Calculated properties

Q: What does PBE0 give for beta-carborundum?
A: The highest vibrational frequency at Γ including longitudinal-transverse optical splitting is 998 cm⁻¹ and the LO(Γ) frequency is 998 cm⁻¹.
Measurements on SiC (F-43m) find a zone-centre LO phonon of 972 cm⁻¹ (cubic).